Simulation summary

AsP in P3m1 by LDA (remark: doubtful: it relaxed to a cell whose proportions differ from the given one's by over 8%) -> volume 20.0 A^3/atom